O2 Zr1 [No. 137] (tetragonal structure, in tension along [100], other stresses relaxed) was studied in DFT (r2SCAN) (remark: past the first instability in r2SCAN), where its separation of the zirconium–oxygen neighbours most extended by the load at 32.5% applied tensile strain equals 3.387 angstrom, its separation of the zirconium–oxygen neighbours most extended by the load at 35% applied tensile strain equals 3.427 angstrom, its separation of the zirconium–oxygen neighbours most extended by the load at 37.5% applied tensile strain equals 3.469 angstrom and its separation of the zirconium–oxygen neighbours most extended by the load at 40% applied tensile strain equals 3.505 angstrom.